Compound, Symmetry, Case, Functional, Result
tetragonal K2MoCl6, "I4/mmm, no. 139", -, "r²SCAN linear response, mean field", molecular-field Néel point from a linear-response calculation 36 K
monoclinic Rb2MnTiCl6, "C2/m, no. 12", transition: Néel, "r²SCAN linear response, mean field", molecular-field Néel point from a linear-response calculation 426 K
CsV2HS2, P4/mmm, transition: Néel, "r²SCAN linear response, mean field", molecular-field Néel point from a linear-response calculation 1594 K
VReF6, P4/mmm, transition: Néel, "PBE+U linear response, mean field", molecular-field Néel point from a linear-response calculation 615 K
orthorhombic La3Mn2N5, "Immm, no. 71", -, "r²SCAN linear response, mean field", molecular-field Néel point from a linear-response calculation 848 K
rhombohedral LaAc3Fe4O12, "R32, no. 155", -, "r²SCAN linear response, mean field", molecular-field Néel point from a linear-response calculation 954 K
orthorhombic SrCaCo2O5, "Pmmm, no. 47", -, "r²SCAN linear response, mean field", molecular-field Néel point from a linear-response calculation 1206 K
monoclinic Li2FeTiO4, "Cm, no. 8", -, "r²SCAN linear response, mean field", molecular-field Néel point from a linear-response calculation 390 K
cubic Ba2CuNbO6, "Fm-3m, no. 225", transition: Néel, r²SCAN linear response, molecular-field Néel point from a linear-response calculation 309 K; Curie-Weiss temperature from linear response -295 K; spin-wave bandwidth (linear response) 95 meV; linear-response magnon speed 65.5 km s⁻¹
rhombohedral NiTcO3, "R3c, no. 161", transition: Néel, r²SCAN+U linear response, molecular-field Néel point from a linear-response calculation 509 K; Curie-Weiss temperature from linear response -513 K; spin-wave bandwidth (linear response) 122 meV
tetragonal K2CoPdF6, "P4/m, no. 83", transition: Néel, "PBE+U linear response, mean field", molecular-field Néel point from a linear-response calculation 526 K
tetragonal KSr2GdTe4, "I4/mmm, no. 139", transition: Néel, "the spins' linear response (PBE+U, then mean field)", molecular-field Néel point from a linear-response calculation 15 K; Curie-Weiss temperature from linear response -16 K